Zr3C2 in C2/m by r²SCAN -> lightness (L*) 72, CIE a* -2, b* 7, CIELAB chroma C* 7
monoclinic Mg₂ZnAl₂ in C2/c, No. 15 by r²SCAN -> lightness (L*) 91, CIE a* 0.00, b* -1, CIELAB chroma C* 1
tetragonal Hf₇Bi in I4/mmm, No. 139 by r²SCAN -> lightness (L*) 76, CIE a* 0.00, b* 1, CIELAB chroma C* 1
tetragonal Sc₃VO in P4/mmm, No. 123 by r²SCAN -> lightness (L*) 74, CIE a* 2, b* 2, CIELAB chroma C* 2
monoclinic Sc₃Zn₄Ge₄ in C2/m, No. 12 by r²SCAN -> lightness (L*) 78, CIE a* -1, b* -1, CIELAB chroma C* 2
tetragonal Sr₂RuAuN in P4/mmm, No. 123 by r²SCAN -> lightness (L*) 77, CIE a* -1, b* 9, CIELAB chroma C* 9
YZrAs2 in P4/mmm by r²SCAN -> lightness (L*) 65, CIE a* 0.00, b* -3, CIELAB chroma C* 3
orthorhombic CaMg₂Rh in Cmcm, No. 63 by r²SCAN -> lightness (L*) 82, CIE a* 0.00, b* 3, CIELAB chroma C* 3
tetragonal Ba₄AuIn₂ in I4/mmm, No. 139 by r²SCAN -> lightness (L*) 76, CIE a* 4, b* 1, CIELAB chroma C* 4
PdAu8Al2 in C2/m by r²SCAN -> lightness (L*) 84, CIE a* 2, b* 9, CIELAB chroma C* 9
orthorhombic LaScNi₂Si₄ in Amm2, No. 38 by r²SCAN -> lightness (L*) 76, CIE a* 0.00, b* 3, CIELAB chroma C* 3
Ho5Rh3 in P63/mcm by r²SCAN -> lightness (L*) 78, CIE a* 2, b* 2, CIELAB chroma C* 3
cubic CaLa₃Fe in Pm3̄m, No. 221 by r²SCAN -> lightness (L*) 81, CIE a* -1, b* 3, CIELAB chroma C* 4
trigonal Sr₃Fe₂NbO₉ in P3̄m1, No. 164 by r2SCAN+U -> lightness (L*) 44, CIE a* 2, b* -10, CIELAB chroma C* 10
orthorhombic Y₂PdCu₃ in Pmm2, No. 25 by r²SCAN -> lightness (L*) 78, CIE a* 13, b* 5, CIELAB chroma C* 14
rhombohedral LaPd₄In₃ in R3̄m, No. 166 by r²SCAN -> lightness (L*) 78, CIE a* 8, b* 15, CIELAB chroma C* 17
tetragonal ordered CaIn₄.₅Ga₀.₅ in P4/mmm, No. 123 by r²SCAN -> lightness (L*) 94, CIE a* 0.00, b* 2, CIELAB chroma C* 2
tetragonal SrAu₃Be in P4/nmm, No. 129 by r²SCAN -> lightness (L*) 84, CIE a* -1, b* 3, CIELAB chroma C* 3
ZrPt5Au2 in Fmmm by r²SCAN -> lightness (L*) 85, CIE a* -4, b* 2, CIELAB chroma C* 4
BaMg5 in F-43m by r²SCAN -> lightness (L*) 91, CIE a* 1, b* 2, CIELAB chroma C* 2
tetragonal CaLa₂CoSn in P4/mmm, No. 123 by r²SCAN -> lightness (L*) 73, CIE a* 3, b* -3, CIELAB chroma C* 4
monoclinic Y₅BiS₄ in C2/m, No. 12 by r²SCAN -> lightness (L*) 59, CIE a* 18, b* 7, CIELAB chroma C* 19
orthorhombic ScTaPt₂ in Amm2, No. 38 by r²SCAN -> lightness (L*) 78, CIE a* -1, b* 5, CIELAB chroma C* 5
trigonal RhPdBi₂ in P3̄m1, No. 164 by r²SCAN -> lightness (L*) 82, CIE a* 2, b* 7, CIELAB chroma C* 7